a-In–Ga–Zn–O with cation ratio In:Ga:Zn = 1:2:1, O atom (neighbours Ga at 1.84 Å (which has 5 O), Ga at 1.87 Å (5 O), In at 2.08 Å (5 O)), defect-free, quenched sample 3, 1 eV broadening, energy scale calibrated to ZnO's measured peak; LAK with a full core hole on r2SCAN geometries (remark: not checked against measurements; a learned potential made the glass); O K-edge absorption cross section at the 1st of 3 peaks 1.04 Mb; O K-edge XANES peak height (absolute cross section, 2nd of 3 peaks) 0.73 Mb; O K-edge XAS peak height (absolute cross section, 3rd of 3 peaks) 0.82 Mb
gaseous SiCpF, name: (cyclopentadienyl)fluorosilicon; ωB97M-V without VV10//ωB97X-D3(BJ); molecular dipole moment 1.35 D
Ge(100)-(2×1) with H-Ge-Ge-H surface dimers, reaction Ge-H* + MoO2Cl2 → Ge-Cl* + MoHO2Cl (ligand's swap with surface hydrogen), 1.28 nm² cell; transition-state theory on rev-vdW-DF2//r2SCAN+rVV10 (remark: not checked against measurements; the products lie above the transition state); log₁₀ of the rate of crossing the barrier from the gas, per free site, in s⁻¹, at p = 1 Torr and T = 100 °C -5.2; log₁₀ of the rate of crossing the barrier from the gas, per free site, in s⁻¹, at p = 1 Torr and T = 200 °C -3.9; log₁₀ of the rate of crossing the barrier from the gas, per free site, in s⁻¹, at p = 1 Torr and T = 300 °C -3.1; log₁₀ of the rate of crossing the barrier from the gas, per free site, in s⁻¹, at p = 1 Torr and T = 400 °C -2.5; log10 of the surface reaction rate constant in s⁻¹, starting from the adsorbed state, at 100 °C 2.2; log10 of the surface reaction rate constant in s⁻¹, starting from the adsorbed state, at 200 °C 4.3
5-coordinate surface site on α-AlF₃(011̄2), reaction AlCl* + 2 F* → Al vacancy + AlF2Cl(g) at a top Al atom (originally bonded to 5 F), 1.92 nm² cell; r2SCAN+rVV10 (remark: not checked against measurements; a state may be metastable); energy required for desorption of the etch product 4.91 eV
Sn(OtBu)4 adsorbed on bare Cu(111), coverage 0.67 per nm², intact; rev-vdW-DF2 (remark: the same calculation in r2SCAN+rVV10 missed its lab check; partly dissociated, with a bond stretched by over 18%; at best metastable, as a reacted form is lower in r2SCAN+rVV10); Ead (negative values indicate attraction to the surface) -1.71 eV
amorphous Ga-Zn oxide (Ga:Zn = 1:2), O atom (bonded to 3 Zn; to 4 Zn without the defect; 2.88 Å from the defect) at interstitial H (charge +1; as a hydroxyl; nearest metals Zn at 2.3 Å, Zn at 2.4 Å, Ga at 2.5 Å, Zn at 2.5 Å and Zn at 2.6 Å); DFT-r2SCAN (remark: such values missed their lab check; a learned potential made the glass); ¹⁷O C_Q 4.00 MHz; EFG asymmetry parameter η 0.81
AuCa [#63], r2SCAN structure, axes a < c < b; DFT-PBEsol; ballistic-limit conductance per cross-sectional area, current crossing the (001) plane 0.635 ×10¹⁵ S/m²; ballistic-limit conductance per cross-sectional area, current crossing the (100) plane 0.403 ×10¹⁵ S/m²; ballistic-limit conductance per cross-sectional area, current crossing the (010) plane 0.480 ×10¹⁵ S/m²; ballistic-limit conductance per cross-sectional area, current crossing the (110) plane 0.422 ×10¹⁵ S/m²; ballistic-limit conductance per cross-sectional area, current crossing the (101) plane 0.571 ×10¹⁵ S/m²; ballistic-limit conductance per cross-sectional area, current crossing the (011) plane 0.620 ×10¹⁵ S/m²
Si vacancy near the heterointerface of Si₀.₅Ge₀.₅ coherently grown on Si(001), 0.7 Å into the Si from interface 1, at a site bonded to 1 Ge + 3 Si; DFT-HSE06 (remark: one site in one model; one charge is only metastable; this method missed its lab check); energy of the +2/+1 transition level relative to the valence-band edge of Si₀.₅Ge₀.₅ -0.41 eV; thermodynamic transition level (+2/+1), energy below the conduction band edge of Si₀.₅Ge₀.₅ 1.14 eV; +2/+1 trap level above the silicon valence band edge 0.11 eV; (+2/+1) charge transition level below the CBM of Si 1.02 eV
a-In–Ga–Zn–O with cation ratio In:Ga:Zn = 3:1:1, O atom (bonded to 3 In and 1 Ga; 2.86 Å from the defect) at interstitial H (charge -1; as H on metal; nearest metals In at 1.8 Å, In at 2.2 Å, Ga at 2.6 Å, In at 2.8 Å and In at 3.4 Å); HSE06 on r2SCAN geometries (remark: such values missed their lab check; a learned potential made the glass; usually not the lowest form at this charge; includes a lasting rearrangement of the glass); ¹⁷O C_Q -3.07 MHz
wurtzite Al₀.₆₇Sc₀.₃₃N co-doped with Ca on 4.17% of cation sites and O on 4.17% of anion sites, stress-free, one quasi-random Al30Sc16Ca2N46O2 cell; r2SCAN+rVV10; effective coordination number of Al 4.0; mean bond length of aluminum atoms 1.908 Å; effective coordination number of Sc 4.0; mean bond length of scandium atoms 2.079 Å; effective coordination number of Ca 4.1; mean bond length of calcium atoms 2.258 Å
the aqueous cleavage of the Si-N bond of SiF-NH at a corner of the cage Si4(NH)6, whose other corners bear H (a cluster model of silicon nitride) by acid hydrolysis with H3O⁺, 3 further explicit waters, etchant at 1 mol/L, associative path; ωB97M-V/C-PCM//B3LYP-D4 (remark: this method missed its lab check); free energy of the pre-reaction complex with respect to the isolated reactants at 25 °C -1.3 kJ mol⁻¹; ΔG‡(TS1) vs. separated reactants (Si–O formation, 25 °C) 9.5 kJ mol⁻¹; ΔG(separated reactants → intermediate adduct) at 25 °C -24.8 kJ mol⁻¹; G(TS2) − ΣG(isolated reactants) for Si–N bond breaking with 3 H transfers at 25 °C -23.1 kJ mol⁻¹; relative Gibbs energy of the post-reaction complex (25 °C, separated reactants as zero) -130.1 kJ mol⁻¹
aqueous oxidation of the Si-Ge bond of Si(GeH3)(OH)2-GeH3 (a cluster model of SiGe) by peracetic acid with HF, 3 further explicit waters, etchant at 1 mol/L, its parts already together, multistep oxidation; ωB97M-V/SMD//B3LYP-D4 (remark: this method missed its lab check; the change with temperature is unreliable; ωB97M-V's barriers for Ge and SiGe are far above those from measured etch rates); ΔG‡(80 °C, largest rise from reactants or any earlier minimum) 93.1 kJ mol⁻¹; per-bond log10 TST rate (rate in s⁻¹) for 1 M preassociated etchant at T = 80 °C -0.9
SrTiO₃ (perovskite, 4 f.u. cell, 1 Ba in place of Sr), (001) film at -2% biaxial strain, space group Cmm2, pseudocubic axes a ≤ b; DFT-PBEsol (remark: not checked against measurements; for one orientation of the dopants; the cell is polar, so this may be a frozen ferroelectric's response; omits the quantum motion that keeps real SrTiO3 non-polar; includes local shifts around the defects); polarization estimated from nominal ionic charges 22.8 μC/cm2
ruthenium metal [#194], under a constant hydrostatic tension of 2 GPa, in shear on (0001) along [1-100], other stresses relaxed, stress and strain counted from the hydrostatic state; DFT-r2SCAN; ε⊥ (normal to the slip plane) at shear strain γ = 17.5% 2.5 %
BN [F-43m], coherent twin boundary on (111), a rotation twin, with 2×10²⁰ free electrons per cm³; DFT-r2SCAN (remark: not checked against measurements); planar fault energy 101 mJ/m²
clean Mo(110) versus β-Si₃N₄(0001) with surface densities of 6.0 nm⁻² OH and 6.0 nm⁻² NH, initial uptake of MoCl5 after the inhibitor acetylacetone (enol) (100 Pa; a layer with a one-molecule gap in each cell wherever it stays), precursor at 10 Pa; transition-state theory on rev-vdW-DF2//r2SCAN+rVV10 (no better than guessing on published processes) (remark: this method missed its lab check on sticking probabilities; first steps on ideal surfaces, not a film's selectivity; the slab has a lower form; this approach missed its lab check on selectivity; uptake on Mo(110) may be too high; uptake on hydroxylated Si3N4 may be too high); decimal log of the ratio of uptake rates on Mo(110) and on OH-terminated Si₃N₄ at 250 °C 6.5; decimal log of the ratio of uptake rates on Mo(110) and on OH-terminated Si₃N₄ at 400 °C 6.0
clean Si(111)-2×2 with adatoms, band of the antisymmetric B-H stretch of BH2 bonded to Si (one mode per cell) at the reacting site after the step BH3(g) → BH2* + H* (at an adatom and the nearest rest atom (bare Si and bare Si)), 1.5 nm² cell; r2SCAN+rVV10 (remark: the product may have lower forms); ν̃_harm 2645 cm-1; anharmonic vibrational frequency in the Morse approximation 2544 cm-1; harmonic vibrational frequency upon H-to-D isotopic substitution 1977 cm-1
gallium(III) nitride [#186], wurtzite structure, in biaxial tension in (11-20), equal strains in the plane, free along its normal; DFT-r2SCAN (remark: on a k-mesh that may miss the band edges; past the first instability in r2SCAN); calculated energy gap Eg at biaxial strain ε = 14% 0.00 eV; calculated energy gap Eg at biaxial strain ε = 16% 0.00 eV; calculated energy gap Eg at biaxial strain ε = 18% 0.00 eV
amorphous In-Ga-Zn oxide (In:Ga:Zn = 3:1:2), O atom (neighbours Zn at 1.94 Å (which has 4 O), In at 2.08 Å (5 O), In at 2.13 Å (5 O); 2.63 Å from the defect) at an O vacancy holding two H (charge 0; as two H on metals; the missing O was bonded to 4 In; nearest metals In at 1.9 Å, In at 2.2 Å, In at 2.4 Å, In at 2.4 Å and Ga at 3.4 Å); LAK on r2SCAN geometries (remark: such values missed their lab check; a learned potential made the glass); ¹⁷O C_Q 5.05 MHz; EFG asymmetry parameter η 0.36
amorphous InGaZnO₄ with 6.9 OH groups/nm², Cl atom (in Cl4Ta; bonded to Ta; accepting an H bond from O; one of 2 alike) of reacted TaCl5 (split into Cl4Ta (on In and O) and Cl (on Ga)), coverage 0.86 per nm²; PBEsol ΔSCF on r2SCAN+rVV10 geometries (remark: not checked against measurements; one small patch, and a learned potential made the glass; the surface is metastable, as it has a lower form; other products may be lower); shift in chlorine 2p3/2 binding energy from the average for nonequivalent chlorine atoms bonded to tantalum in TaCl₅ vapor -2.47 eV
wurtzite zinc(II) oxide, (V(O)–V(O)) defect complex, charge +1, spin 1/2, about C1 symmetry, nucleus: Zn with 3 O at 1.93 to 1.94 Å, 3.35 Å from the atom with the most spin; DD-PBE0 on HSE06 geometries (remark: this charge is never the stable one; the isotropic part lacks core polarization); ⁶⁷Zn Fermi contact parameter a 70.4 MHz; ⁶⁷Zn dipolar hyperfine coupling T (A∥ = a_iso + 2T) 5.38 MHz
(3-dimethylaminopropyl)dimethylindium adsorbed on bare bixbyite In2O3(111), coverage 0.56 per nm², intact; r2SCAN+rVV10 (remark: partly dissociated, with a bond stretched by over 18%; electrons probably enter the slab's conduction band, so it's sensitive to the cell and method; a lower structure may have been missed); change in nonlocal dispersion energy on adsorption -0.70 eV
baddeleyite-type hafnium dioxide, point defect N(O), on the O site with 3 Hf neighbours at a mean 2.08 Å, net spin 1 μB at charge 0 and 0 μB at charge -1, in a metastable form at charge -1; DD-r2SCAN (remark: one charge is never the lowest (negative U); such barriers missed their lab check, and real ones can be far lower); Eb,n (classical, CC diagram, q = 0 before capture) 1.62 eV; electron capture barrier from Marcus theory (initial charge state 0) 1.45 eV
N-for-O substitution in amorphous In-Zn oxide with 1 In to every 1 Zn, at an O site originally bonded to Zn at 1.95 Å, In at 2.05 Å, In at 2.11 Å; HISS (remark: a learned potential made the glass; not checked against measurements, and a related check on crystals missed; a single hole may be bound too weakly; one site in one model); (+/0) donor level below the conduction band 0.38 eV; (0/-) acceptor level below the conduction band 0.70 eV; (+/0) donor level above the valence band 2.60 eV; (0/-) acceptor level above the valence band 2.27 eV